Calculated properties

PBE run on Ti3CoPd2Ge3 (Amm2), (010) surface, 17.2 Å film finished: density of states within about 0.2 eV of the Fermi level = 0.765 states/eV per atom
WC run on CdAu3 (Pm-3m, No. 221), (111) face, 9.7 Å film (remark: doubtful) finished: density of states within about 0.2 eV of the Fermi level = 0.293 states/eV per atom
PBEsol run on rocksalt indium mononitride, (110) face, 9.8 Å film finished: density of states within about 0.2 eV of the Fermi level = 0.142 states/eV per atom
PBE run on YPb3 (Pm-3m), (111) surface, 8.5 Å film (remark: doubtful) finished: density of states within about 0.2 eV of the Fermi level = 0.446 states/eV per atom
PBE run on Ni3In2Sb2 (C2/m), (001) surface, 5.1 Å film finished: density of states within about 0.2 eV of the Fermi level = 0.525 states/eV per atom
PBE run on CoNiCu (I4mm), (100) surface, 6.2 Å film finished: density of states within about 0.2 eV of the Fermi level = 1.097 states/eV per atom, spin polarisation near the Fermi level = -67.81 %, largest spin moment on one atom = 1.848 μB
r2SCAN run on In (Im-3m), (110) surface, 10.5 Å film (remark: doubtful) finished: density of states within about 0.2 eV of the Fermi level = 0.496 states/eV per atom
optB88-vdW run on YLaSi (I4/mmm, No. 139), (100) face, 4.4 Å film finished: density of states within about 0.2 eV of the Fermi level = 1.351 states/eV per atom
PBEsol run on RuB2 (Pmmn) finished: density of states within about 0.2 eV of the Fermi level = 0.211 states/eV per atom
PBE run on ordered Sn0.5Si1.5GeC (P3m1, No. 156), (11-20) face, 5.5 Å film finished: density of states within about 0.2 eV of the Fermi level = 0.456 states/eV per atom
PBE run on beta-Sn (I41/amd), (110) surface, 12.4 Å film finished: density of states within about 0.2 eV of the Fermi level = 0.568 states/eV per atom
WC run on NbHfO4 (I41/a, No. 88), (001) face, 5.2 Å film finished: density of states within about 0.2 eV of the Fermi level = 0.822 states/eV per atom
PBEsol run on AgScGe (P-62m, No. 189), (10-10) face, 3.9 Å film finished: density of states within about 0.2 eV of the Fermi level = 1.076 states/eV per atom
WC run on B20 NiSi (P213), (001) surface, 8.9 Å film finished: density of states within about 0.2 eV of the Fermi level = 0.316 states/eV per atom
PBE run on RuPbO4 (P-421m, No. 113), (100) face, 9.5 Å film finished: density of states within about 0.2 eV of the Fermi level = 0.509 states/eV per atom
PBEsol run on B20 PtAl (P213), (110) surface, 10.3 Å film finished: density of states within about 0.2 eV of the Fermi level = 0.358 states/eV per atom